Calculated properties

With r²SCAN+D3(BJ), we obtain for C7H3IN4 (space group P21) (at 1.5 GPa) a longest distance from H to its first shell of neighbours of 1.081 Å and a change in volume of -8.625 %.
With HSE06+D3, we obtain for C10H5Cl2NO2 (space group No. 2) (external pressure of 1 GPa) a longest distance from H to its first shell of neighbours of 1.084 Å and a change in volume of -7.532 %.
With r²SCAN+D3(BJ), we obtain for C7H7N5O2S (space group No. 2) a longest distance from H to its first shell of neighbours of 1.082 Å.
With r²SCAN+rVV10, we obtain for Sn4H8N2S2 (space group C2/c) (-2% biaxial strain in the (001) plane) a longest distance from H to its first shell of neighbours of 1.721 Å and a strain normal to the (001) plane of 0.840 %.
Calculations on C10H6O6 (space group No. 15) (external pressure of 1.5 GPa) with HSE06+D3 yield a longest distance from H to its first shell of neighbours of 1.076 Å and a change in volume of -8.398 %.
Calculations on C6H16O14 (space group No. 2) (external pressure of 1 GPa) with HSE06+D3 yield a longest distance from H to its first shell of neighbours of 1.004 Å and a change in volume of -2.806 %.
With r²SCAN+D3(BJ), we obtain for C14H10Cl4FeO2S7 (space group No. 2) (external pressure of 4 GPa) a longest distance from H to its first shell of neighbours of 1.088 Å and a change in volume of -16.53 %.
Calculations on C7H6ClNO2 (space group No. 2) (external pressure of 6 GPa) with HSE06+D3 yield a longest distance from H to its first shell of neighbours of 1.084 Å and a change in volume of -21.04 %.
With HSE06+D3, we obtain for C18H12N4 (space group No. 2) a longest distance from H to its first shell of neighbours of 1.093 Å.
Calculations on C8H8N4O2 (space group P21/c) (at 0.5 GPa) with HSE06+D3 yield a longest distance from H to its first shell of neighbours of 1.093 Å and a change in volume of -2.976 %.
Calculations on C4H4Cl2 (space group P-1) (at 4.5 GPa) with HSE06+D3 yield a longest distance from H to its first shell of neighbours of 1.081 Å and a change in volume of -23.07 %.
With r²SCAN+D3(BJ), we obtain for C6H9N5Pd (space group No. 2) (external pressure of 4 GPa) a longest distance from H to its first shell of neighbours of 1.090 Å and a change in volume of -13.69 %.
Calculations on C10H14MgN4O8 (space group No. 2) (+0.75% biaxial strain parallel to (001)) with HSE06+D3 yield a longest distance from H to its first shell of neighbours of 1.084 Å.
Calculations on n-butane (C4H10) (external pressure of 4 GPa) with HSE06+D3 yield a longest distance from H to its first shell of neighbours of 1.093 Å and a change in volume of -21.18 %.
Calculations on C18H16N2O4 (space group No. 2) (external pressure of 4.5 GPa) with r²SCAN+D3(BJ) yield a longest distance from H to its first shell of neighbours of 1.087 Å and a change in volume of -16.31 %.
With HSE06+D3, we obtain for C2H4N2O2 (space group P21/c) (at 1.5 GPa) a longest distance from H to its first shell of neighbours of 1.092 Å and a change in volume of -6.621 %.